DFT results

## trigonal CaZn2CoTe4 (space group P3m1, #156)
r2SCAN meta-GGA results
volume: 27.5 Å³ per atom

## hexagonal Ni2P
r2SCAN meta-GGA results
centre of the filled Ni d states: -2.71 eV

## beta-TaON (11-1) surface
r2SCAN meta-GGA results
ionization energy: 6.54 eV

## triclinic Tl2Sb2SeS3 (100) surface (space group P-1, #2)
r2SCAN meta-GGA results
ionization energy: 5.27 eV

## tetragonal MnCo3Al4 (space group P4/mmm, #123)
r2SCAN meta-GGA results
largest atomic moment: 3.04 μB
magnetisation: 0.17 T
size of the spin polarisation at Fermi level: 43 %
lead of parallel spins over the best other order: 22 meV per magnetic atom

## ZrRe6B3 (space group P63mc)
r2SCAN meta-GGA results
magnetic moment: 0.00 μB per atom

## monoclinic Sr3CoNbN4 (space group P21/c, #14)
r2SCAN meta-GGA results
magnetic moment: 0.00 μB per atom

## ScMgNi5 (space group R3m)
r2SCAN meta-GGA results
formation energy: -0.30 eV per atom

## monoclinic Ag2PtZrO5 (space group C2/m, #12)
r2SCAN meta-GGA results
volume: 13.2 Å³ per atom

## MgCrS2 (space group C2/c), (11-3) surface
r2SCAN meta-GGA results
work function: 3.94 eV

## orthorhombic Ca2Si (space group Pbcm, #57)
r2SCAN meta-GGA results
volume: 29.9 Å³ per atom

## monoclinic CsFeMoO5 (space group P21, #4)
r2SCAN meta-GGA results
energy above competing phases: 48 meV/atom

## Ru2IrO5 (space group Pmn21)
r2SCAN meta-GGA results
volume: 10.6 Å³ per atom

## orthorhombic Cr2ZrGeSe6 (space group Fdd2, #43)
r2SCAN meta-GGA results
density: 5.34 g/cm³
energy above competing phases: 59 meV/atom
cohesive energy: 4.06 eV/atom

## triclinic Bi2FeO5 (space group P1, #1)
r2SCAN+U+rVV10 results
density: 8.62 g/cm³
energy above competing phases: 48 meV/atom

## monoclinic YCoGaTe5 (space group C2/m, #12)
r2SCAN+rVV10 results
density: 6.43 g/cm³
energy above competing phases: 46 meV/atom
cohesive energy: 3.78 eV/atom
states at Fermi level: 0.21 per eV per atom